Nb3Rh4Pd (Pmma) was studied in DFT (r2SCAN), where its width of the hyperbolic frequency range equals 0.00 eV and its mean interband ε″ (800–2500 nm) equals 68.
Within DFT (r2SCAN), monoclinic Ag2Ba3In4 (C2/m) is found to have a width of the hyperbolic frequency range of 0.00 eV and a mean interband ε″ (800–2500 nm) of 26.